Compound, Symmetry, System, Functional, Result
Pd9WMg2, "P4/mmm, #123", -, r2SCAN+SOC, average volume per atom 15.1 Å3/atom
Mo11VTa12C4N12, "I4mm, #107", -, rMS-RPBEl, average DOS within approximately ±0.4 eV of the Fermi level 0.428 states/eV per atom
W2Ba3O9, "R-3c, #167", "Ba-site Cs (Cs_Ba), 1 in 6", vdW-DF2, total magnetic moment per cell 1 μ_B; max. atomic spin moment ms 0.640 μ_B
GaZn2Sc3, "P4/mmm, #123", "neutral Sc-on-Zn antisite (Sc_Zn), 24-atom cell", PBEsol, average DOS within approximately ±0.4 eV of the Fermi level 0.959 states/eV per atom